First-principles data

aqueous cleavage of the Ge-O bond of Ge(GeH3)3-OGeH3 (a cluster model of germanium's native oxide) by HF with H3O⁺, explicit solvation by 3 extra waters, 1 molar etchant in preassociated form, associative channel
functional: ωB97M-V/SMD//B3LYP-D4
remark: this method missed its lab check
overall free-energy barrier ΔG‡ (25 °C, largest climb from the reactants or any earlier minimum): 8.9 kJ mol⁻¹
lg(k/s⁻¹) per bond from Eyring theory at 25 °C and c(preassociated etchant) = 1 mol/L: 11.2

amorphous In-Zn oxide (In:Zn = 1:1), O atom (bonded to 3 In and 1 Zn at 2.06 to 2.22 Å), defect-free, quenched sample 6
functional: HSE06 on r2SCAN geometries
remark: such values missed their lab check; a learned potential made the glass
¹⁷O C_Q: -1.76 MHz

hydroxylated monoclinic HfO2(-111), with 2.3 terminal OH and 2.3 bridging OH per nm², C atom (bonded to O and S, and to O of the surface) of intact adsorbed COS, coverage 0.76 per nm²
functional: r2SCAN+rVV10
remark: at best metastable, as a reacted form is lower
carbon–oxygen bond length: 1.25 angstrom
carbon–sulfur bond length: 1.68 angstrom
d(C–O_surf): 1.37 angstrom
height relative to the topmost heavy atom of the surface before adsorption: 0.2 angstrom

gas-phase dissociative ionization e⁻ + Hf(allyl)(NMe2)3 → Hf(allyl)(NMe2)2 + NMe2⁺ (rearranged) + 2 e⁻
functional: B2GP-PLYP-D3(BJ)//ωB97X-D3(BJ)
remark: not checked against measurements
thermodynamic threshold (T = 0 K): 9.38 eV